We ran HSE06 on r2SCAN geometries on an O atom (of a hydroxyl; neighbours Ga at 1.85 Å (which has 4 O), Ga at 2.10 Å (5 O); H at 0.978 Å; 0.98 Å from the defect) at interstitial H (charge -1; as a hydroxyl; nearest metals Ga at 2.4 Å, Ga at 2.6 Å, Ga at 2.7 Å, Ga at 2.8 Å and Ga at 2.9 Å) in amorphous-phase Ga2O3 (remark: such values missed their lab check; a learned potential made the glass; metals trap two of the electrons, and in HSE06 such forms are almost never as stable as charge +1; includes a lasting rearrangement of the glass; the sign means little, as η is near 1) and found that its ¹⁷O quadrupolar coupling constant C_Q is -5.53 MHz and its ηQ is 0.93.